Simulation summary

(101) Sr2Nb2O7 surface [P-1] by r²SCAN → surface energy 0.68 J/m^2
(110) AsHS2 surface [Pna21] by GGA-PBEsol → surface energy 0.09 J/m^2
(210) Sn6SiO8 surface [F-43m] by r²SCAN → surface energy 0.50 J/m^2
(01-15) YHf3N4 surface [R-3m] by GGA-PBEsol → surface energy 1.96 J/m^2
HfNiGa [P-62m], (11-20) surface, no spin by r²SCAN → surface energy 2.22 J/m^2
(104) LaMn2Ge2 surface [I4/mmm] by r²SCAN → surface energy 1.12 J/m^2
Sr2Mo3O8 [P63mc], (10-11) surface by r²SCAN+U (remark: may be polar) → surface energy 1.24 J/m^2
chalcopyrite CdGeP2 [I-42d], (110) surface by r²SCAN+rVV10 → surface energy 0.85 J/m^2
As2Te2S [R-3m], (0001) surface by r²SCAN+rVV10 → surface energy 0.17 J/m^2
CaAl2O4 [P63], (11-20) surface by r²SCAN → surface energy 1.57 J/m^2
(130) Cd2ZnS3 surface [Imm2] by r²SCAN → surface energy 0.65 J/m^2
Au2InGaO4 [P-3m1], (01-11) surface by r²SCAN → surface energy 0.94 J/m^2
(100) Cs2AgYBr6 surface [Fm-3m] by r²SCAN → surface energy 0.20 J/m^2
CuAl3As2Se2 [P-4m2], (001) surface by r²SCAN → surface energy 0.31 J/m^2
NaCaMgFeSi4O12 [C2], (11-1) surface by r²SCAN+U → surface energy 1.25 J/m^2
In3SbS6 [P21/m], (101) surface by r²SCAN+rVV10 → surface energy 0.32 J/m^2
In5SnSb3Te [P1], (2-10) surface by r²SCAN → surface energy 0.44 J/m^2
(31-2) Y3Ti2N4 surface [C2/m] by r²SCAN → surface energy 1.23 J/m^2
Mg2SnSe4 [Pnma], (100) surface by r²SCAN → surface energy 0.32 J/m^2
(102) KFeO2 surface [I-42d] by r²SCAN → surface energy 1.06 J/m^2
(11-20) Bi3AsTe6 surface [R3m] by r²SCAN+rVV10 → surface energy 0.50 J/m^2
(110) Ba4ZrNb9O18 surface [I4/mmm] by r²SCAN → surface energy 1.34 J/m^2
Nb4Ru [C2/m], (111) surface by r²SCAN → surface energy 2.40 J/m^2
(102) Sr2PtZn3 surface [Fmmm] by r²SCAN → surface energy 0.70 J/m^2
(114) Pd4InGe surface [Pnma] by r²SCAN → surface energy 1.18 J/m^2
(11-20) gamma-In2Se3 surface by r²SCAN+rVV10 → surface energy 0.49 J/m^2
(051) LiMg3Pb2 surface [Ibam] by r²SCAN (remark: perhaps lowered by a distortion) → surface energy 0.58 J/m^2
(310) Mn3Pd7 surface [C2/m] by r²SCAN+rVV10 → surface energy 2.02 J/m^2
Mo3Co2N [P4132], (210) surface by r²SCAN → surface energy 2.87 J/m^2
(10-10) Lu6FeBi2 surface [P-62m] by r²SCAN+rVV10 → surface energy 1.08 J/m^2
(11-20) Zn3Al2Se6 surface [R3] by r²SCAN → surface energy 0.50 J/m^2
(001) HfAu2 surface [I4/mmm] by r²SCAN → surface energy 1.68 J/m^2